Formula; Space group; Case; Theory; Remark; Result
molybdenum mononitride; Pnma, No. 62; rhodium diffusing by the vacancy mechanism, Mo-site substitution plus Mo vacancy, b < c < a cell convention; RPBE on r²SCAN geometries; "not checked against measurements; the perfect host can distort, which makes this less sure; activation energies built on it missed their lab check"; "activation energy for migration in the [010] direction 2.63 eV; upper bound on the migration barrier within the (100) plane 2.93 eV; upper bound on the migration barrier for three-dimensional diffusion 2.93 eV; highest saddle-point energy for solute jumps, relative to the most stable solute–vacancy pair 1.49 eV"
molybdenum monophosphide; P-6m2, No. 187; Ag_i diffusion; PBEsol on r²SCAN geometries; not checked against measurements; "barrier to migration parallel to the (001) plane 0.85 eV; migration barrier in all three dimensions 1.76 eV; transition-state solution energy of Ag, highest saddle, vs. elemental bulk Ag 8.16 eV"